Simulation summary

When a neutral Zn-on-Te antisite (site 3 of 3) in MgZn3SeTe3 [R3m] (32-atom cell) is calculated with r2SCAN0, the calculated largest Eg near the Fermi energy is 0.548 eV and the calculated highest occupied to lowest unoccupied eigenvalue gap is 0.000 eV. We ran PBEsol+D3 on the (010) surface of LiSrAs [Pnma] (4.5 Å film) and found that its calculated bandgap energy is 1.0 eV.